First-principles data

[PET-MAD-S 1.6 (machine-learned potential)] InGaSb2 (P3m1), +1.5% shear strain between [11-20] and [1-100]: strain energy = 0.551 meV atom⁻¹, shearing stress (τ) = 0.372 GPa